Calculated properties

Li2Mn3GeO8 (space group C2/m, no. 12) / r2SCAN+U / net moment: 0.21 μB/atom
MnRhPtIn (space group I-4m2, no. 119) / r²SCAN / net moment: 0.00 μB/atom
La8In2Al (space group C2/m, no. 12) / r²SCAN / net moment: 0.04 μB/atom
Y2Ni4Ga3Sn (space group P-4m2, no. 115) / r²SCAN / net moment: 0.07 μB/atom
NiIrCu2 (space group P4mm, no. 99) / r²SCAN / net moment: 0.35 μB/atom
Fe6AlSi (space group P4/mmm) / r²SCAN / net moment: 1.80 μB/atom; vs observed: Fe3Al0.5Si0.5 (alloy, Fm-3m): saturation moment per atom 1.18 μB (spontaneous magnetisation at 300 K, vibrating sample magnetometer)
CsOsF8 (space group P4/nmm) / r²SCAN / net moment: 0.00 μB/atom
Li3TiV3O8 (space group C2/m, no. 12) / r2SCAN+U / net moment: 0.13 μB/atom
MnPd3Ag2 (space group Cmmm, no. 65) / r²SCAN / net moment: 0.00 μB/atom
Fe17InO24 (space group Imm2, no. 44) / r2SCAN+U / net moment: 0.69 μB/atom
SrYFe2O6 (space group Pmn2_1, no. 31) / r2SCAN+U / net moment: 0.00 μB/atom
MgCo2SbO6 (space group R3, no. 146) / r2SCAN+U / net moment: 0.30 μB/atom
Ag2PdCr2O6 (space group C2/m, no. 12) / r2SCAN+U / net moment: 0.00 μB/atom
MnSO4 (space group Pnma) / r2SCAN+U / net moment: 0.00 μB/atom
InTiI4 (space group C2/m, no. 12) / r2SCAN+U+rVV10 / net moment: 0.00 μB/atom
K2MnI4 (space group P2_1/m, no. 11) / r2SCAN+U+rVV10 / net moment: 0.00 μB/atom